DFT results

TaW [Cmme], +1% biaxial strain in the (100) plane, other dimensions held / r2SCAN / electronic DOS in a window of about ±0.2 eV centered on the Fermi energy 0.721 states/eV per atom / Fermi velocity averaged over the Fermi surface 5.752 10⁵ m/s / E_strain 5.873 meV atom⁻¹ / half-trace of the in-plane stress tensor (compression negative) 5.367 GPa